Computed values

Q: What does TASK give for a MgAuIn(110) slab [F-43m] (film thickness 6.8 Å)?
A: The work function is 3.74 eV.

Task: estimate the DFT-r2SCAN result for the (101) surface of Ti5WRu4 [P4/mmm] (9.0 Å film).
Answer: work function 3.66 eV

Q: What does DFT-PBEsol give for a Sc4Rh5In(110) slab [P4/mmm] (film thickness 6.8 Å)?
A: The work function is 4.25 eV.

Q: What does HISS give for the (010) surface of PdCu5Zn6 [Cmmm] (17.2 Å film)?
A: The work function is 4.38 eV.

Task: estimate the DFT-PBEsol result for a HfCu2Si2(100) slab [I4/mmm] (film thickness 3.7 Å).
Answer: work function 4.46 eV

Task: estimate the DFT-PBEsol result for an Y3AuZn2(110) slab [P4/mmm] (film thickness 5.0 Å).
Answer: work function 3.38 eV

Task: estimate the DFT-HSE06 result for a PtIn2(101) slab [I4/mcm] (film thickness 6.4 Å).
Answer: work function 4.34 eV

Task: estimate the SG4 result for a (10-10) surface slab of CaBi (ca. 13 Å thick, outermost calcium exchanged for barium) (remark: doubtful).
Answer: work function 1.22 eV

Task: estimate the DFT (LDA) result for the As_Se defect (next to 1 Nb and 2 Ti) in a sheet of Nb2TiSe6 (1 in every 18 substituted).
Answer: work function 5.30 eV

Q: What does DFT-PBEsol give for a MgLa2(100) slab [Cmcm] (film thickness 7.6 Å)?
A: The work function is 2.90 eV.

Task: estimate the DFT-PBEsol result for a V2WCr3(100) slab [Cmmm] (film thickness 8.3 Å).
Answer: work function 4.85 eV

Task: estimate the DFT-r2SCAN result for a Hf4IrAs(101) slab [P4/mcc] (film thickness 4.2 Å).
Answer: work function 3.81 eV